crystal, space group, case, theory, remark, absorption onset (α = 1 μm⁻¹) [eV]
TiPdCa₂O₆, P2₁/m, "gap: HSE06, wavelength: 589, thickness: 500", "r²SCAN with independent particles and HSE06's gap, where absorption reaches 1 per μm", 0.35 eV above the gap, 2.17
Mo₂WMg₂O₈, Cmc2₁, -, "r²SCAN with independent particles and HSE06's gap, where absorption reaches 1 per μm", -, 2.79
Sn₂BaS₅, Pccn, -, "r²SCAN+rVV10 with independent particles and HSE06's gap, where absorption reaches 1 per μm", "by direct transitions alone, 0.25 eV above the indirect gap", 2.76
ScSI, Pmmn, -, "an independent-particle absorption spectrum (r²SCAN+D4, shifted to HSE06's gap)", "by direct transitions alone, 0.19 eV above the indirect gap", 2.89